Calculated properties

Formula  Space group  Case  Method  Remark  Result
Mg3CdTe4  P-43m  interstitial Si, an ordered alloy  r2SCAN+rVV10 with HSE06 band edges  a lower state may be missing; the guest may have taken a host atom's site; a further charge may be stable  highest stable charge 4 e
Pb2ZrTiO6  R3m  Ir on Pb's site, on the 3a site with 9 O neighbours at a mean 2.77 Å  r2SCAN with HSE06 band edges  a lower state may be missing; a further charge may be stable  highest stable charge 4 e; lowest stable charge -1 e